Simulation summary

| crystal | space group | case | theory | calculated band-gap energy [eV] |
|---|---|---|---|---|
| PdCoY2C | P4/mmm | biaxial ε∥ = +2%, (001) plane | HSE06 hybrid DFT | 0.00 |
| ordered Ba0.5Sr0.5TiSn2O6 | I4mm | biaxial ε∥ = +1%, (001) plane | MVS | 1.23 |
| Zr3GeN | Cmcm | - | HSE06 hybrid DFT | 0.00 |
| K4WO5 | I4 | +2% biaxial strain in the (110) plane, other dimensions held | PBEsol+D3(BJ)-ATM | 3.46 |